First-principles data

Task: estimate the r²SCAN result for Ba3Mg7In2 (space group P2/m, no. 10).
Answer: 5p-projected electron count per Ba site in the occupied bands 6.0, mean energy of the filled barium 5p states measured from the Fermi level -14.07 eV, 5s-projected electron count per In site in the occupied bands 1.7, mean energy of the filled indium 5s states measured from the Fermi level -5.37 eV, 5p-projected electron count per In site in the occupied bands 3.7 and mean energy of the filled indium 5p states measured from the Fermi level -1.58 eV

Q: What does r²SCAN give for TaIr2Ge2 (space group Pnnm, no. 58)?
A: The 4p-projected electron count per Ge site in the occupied bands is 2.7 and the mean energy of the filled germanium 4p states measured from the Fermi level is -4.70 eV.

Q: What does r²SCAN give for HfZr2Ni2Pd2As4 (space group Pm)?
A: The 4d-projected electron count per Pd site in the occupied bands is 9.2, the mean energy of the filled palladium 4d states measured from the Fermi level is -3.71 eV, the 4s-projected electron count per As site in the occupied bands is 1.5, the mean energy of the filled arsenic 4s states measured from the Fermi level is -12.21 eV, the 4p-projected electron count per As site in the occupied bands is 3.8 and the mean energy of the filled arsenic 4p states measured from the Fermi level is -4.32 eV.

Task: estimate the r²SCAN result for Ca5ZnGa4 (space group P4/mmm, no. 123).
Answer: 3d-projected electron count per Zn site in the occupied bands 10, mean energy of the filled zinc 3d states measured from the Fermi level -7.23 eV, 4s-projected electron count per Ga site in the occupied bands 1.6, mean energy of the filled gallium 4s states measured from the Fermi level -5.84 eV, 4p-projected electron count per Ga site in the occupied bands 2.7 and mean energy of the filled gallium 4p states measured from the Fermi level -1.44 eV

Q: What does r²SCAN give for YIrAl4Si2 (space group P4/mmm)?
A: The 3p-projected electron count per Si site in the occupied bands is 3.1 and the mean energy of the filled silicon 3p states measured from the Fermi level is -4.19 eV.

Q: What does r²SCAN give for PdCu2Au (space group I4/mmm)?
A: The 4d-projected electron count per Pd site in the occupied bands is 9.5, the mean energy of the filled palladium 4d states measured from the Fermi level is -2.67 eV, the 3d-projected electron count per Cu site in the occupied bands is 9.8, the mean energy of the filled copper 3d states measured from the Fermi level is -2.29 eV, the 5d-projected electron count per Au site in the occupied bands is 9.7 and the mean energy of the filled gold 5d states measured from the Fermi level is -4.75 eV.

Task: estimate the r²SCAN result for Fe2GeSi (space group P4/mmm, no. 123).
Answer: 3p-projected electron count per Si site in the occupied bands 2.8 and mean energy of the filled silicon 3p states measured from the Fermi level -5.80 eV

Q: What does r²SCAN+U give for FePO4·H2O (space group C2/c, no. 15)?
A: The 2p-projected electron count per O site in the occupied bands is 5.1 and the centre of gravity of the occupied O 2p states with respect to the top of the valence band is -3.48 eV.